{"compound": "NdMn₄Si₂(110) slab", "space_group": "P4₂/mnm", "method": "DFT (r2SCAN)", "surface energy [J/m2]": 1.60}
{"compound": "Mn₂VGa(110) slab", "space_group": "Fm-3m", "method": "DFT (r2SCAN)", "surface energy [J/m2]": 1.70}
{"compound": "Sr₃CaMg₈(PO₄)₈(02-21) slab", "space_group": "P-3", "method": "DFT (r2SCAN)", "surface energy [J/m2]": 0.51}
{"compound": "TaVW(001) slab", "space_group": "Imma", "method": "DFT (r2SCAN)", "surface energy [J/m2]": 3.27}